PBE+D3(BJ) gives a sheet of GaAlO3 (R3m) (layer count 1) (remark: doubtful) an ionization potential (IP) of 8.39 eV.

DFT-PBEsol gives the (110) surface plane of Zr4TaC5 (I4/mmm) (film 4.6 angstroms in thickness) an electron work function of 3.14 eV.

PBE+D3(BJ) gives a neutral Cu-on-Sn antisite defect (Cu_Sn) in SnCuO2 (P4mm) (cell size N_atoms = 32) an average outward breathing displacement of the defect's nearest neighbours of -0.045 angstrom and a maximum host-atom displacement of 0.110 angstrom.

DFT-PBE gives Co2Pd (P-3m1) a D(E) averaged from about 0.2 eV below to about 0.2 eV above EF of 0.882 states/eV per atom, a mean Fermi velocity ⟨vF⟩ of 3.668 10⁵ m/s, a spin polarization ratio near the Fermi energy of -62.49 % and a maximum spin magnetic moment on a single atom of 1.888 μB.

DFT-PBEsol gives the (001) surface plane of HfMoN2O2 (C2/m) (film 13.0 angstroms in thickness) a surface energy per unit area of 0.64 J/m².

DFT (LDA) gives Li12Cl9IBr2 (C2/m) a formation energy of -2.05 eV per atom.

DFT-r2SCAN gives the (010) surface of Pt2Mo-type VNi2 (Immm) (5.3 Å film) (remark: doubtful) an electron work function of 4.67 eV.

DFT-r2SCAN gives ordered Na0.75Li0.25F (Pm-3m) a one-third of the trace of the high-frequency dielectric tensor of 1.847, a static refractive index n(0) averaged over directions of 1.359 and a birefringence Δn (ne − no) of 0.000.

DFT-PBEsol gives La2B4O8BrCl (P1) a formation energy of -2.76 eV per atom.

DFT-PBE predicts that the (110) surface plane of aluminum nitride (AlN) (F-43m) (film 10.8 angstroms in thickness) (remark: doubtful: it includes the strain energy of another functional's geometry) has a surface energy per unit area of 2.39 J/m².

DFT-r2SCAN gives the (100) surface plane of BaLi2GeS4 (I-42m) (film 13.4 angstroms in thickness) an ionization potential (IP) of 6.35 eV.

DFT (LDA) gives the (11-20) surface plane of TlBiSeTe (R3m) (film 8.7 angstroms in thickness) a computed energy band gap of 0.73 eV.